Within r2SCAN shifted to the HSE06 gap, Ba5(BO3)3F in Pnma is found to have a refractive index at 589 nm (along a) of 1.74, a refractive index at 589 nm (along b) of 1.74 and a refractive index at 589 nm (along c) of 1.75. PaBr₃ in P1̄, #2 was studied in r2SCAN+rVV10 shifted to the HSE06 gap, where its refractive index at 589 nm (at 25° from b) equals 1.82, its refractive index at 589 nm (at 53° from c) equals 1.83 and its refractive index at 589 nm (at 38° from c) equals 2.27. CdBeTe₂ in Pna2₁, #33 was studied in r2SCAN+rVV10 shifted to the HSE06 gap, where its refractive index at 589 nm (along a) equals 2.83, its refractive index at 589 nm (along b) equals 2.91 and its refractive index at 589 nm (along c) equals 2.90. C38H30Cl2O2P2Ru in P-1 was studied in r2SCAN+rVV10 shifted to the HSE06 gap, where its refractive index at 589 nm (at 33° from c) equals 1.82, its refractive index at 589 nm (at 48° from b) equals 1.86 and its refractive index at 589 nm (at 40° from a) equals 1.97.